DFT results

1. (001) RbCuSn3 surface (space group No. 107): RPBE (remark: relaxed again to a volume 9% larger than its try's) adsorption energy of atomic oxygen at the GGA-RPBE level 0.56 eV, CO adsorption energy (RPBE) -0.63 eV, RPBE adsorption energy of O relative to that of CO 1.19 eV
2. Pt3SnBi5 (space group P2/m), (013) surface: RPBE adsorption energy of atomic oxygen at the GGA-RPBE level 1.05 eV, CO adsorption energy (RPBE) -0.82 eV, RPBE adsorption energy of O relative to that of CO 1.87 eV
3. NbW4 (space group I4/m), slab: large: RPBE (remark: −2.00 eV on another face) adsorption energy of atomic oxygen at the GGA-RPBE level -1.72 eV
4. (311) TiCr2 surface (space group No. 227): RPBE adsorption energy of atomic oxygen at the GGA-RPBE level -3.00 eV, adsorption energy of atomic carbon at the GGA-RPBE level -0.12 eV, carbon adsorption energy minus oxygen adsorption energy calculated with the RPBE functional 2.88 eV
5. Co2FeGa (space group Fm-3m), (110) surface: RPBE adsorption energy of atomic oxygen at the GGA-RPBE level -0.24 eV, adsorption energy of atomic nitrogen at the GGA-RPBE level -0.46 eV, nitrogen adsorption energy minus oxygen adsorption energy calculated with the RPBE functional -0.217 eV
6. Ti2NbSi (space group P42/n), (110) surface, slab: large: RPBE adsorption energy of atomic oxygen at the GGA-RPBE level -2.243 eV
7. (10-10) Ta3SiC2 surface (space group No. 194), slab: large: RPBE adsorption energy of atomic oxygen at the GGA-RPBE level -1.118 eV
8. MnFeB3 (space group Cmcm), (131) surface: RPBE adsorption energy of atomic oxygen at the GGA-RPBE level -0.514 eV, OOH adsorption energy (RPBE) 3.63 eV, RPBE adsorption energy of O relative to that of OOH -4.14 eV
9. (310) Cu3Ir4O12 surface (space group No. 204): RPBE adsorption energy of atomic oxygen at the GGA-RPBE level 1.79 eV, OH adsorption energy (RPBE) 0.29 eV, RPBE adsorption energy of O relative to that of OH 1.50 eV
10. (110) Ta surface (space group No. 229): RPBE adsorption energy of atomic oxygen at the GGA-RPBE level -2.25 eV, adsorption energy of atomic carbon at the GGA-RPBE level 0.54 eV, carbon adsorption energy minus oxygen adsorption energy calculated with the RPBE functional 2.79 eV
11. Ni3Sn4 (space group C2/m), (001) surface: RPBE adsorption energy of atomic oxygen at the GGA-RPBE level 0.76 eV
12. (111) ScPt7 surface (space group No. 225): RPBE adsorption energy of atomic oxygen at the GGA-RPBE level 0.49 eV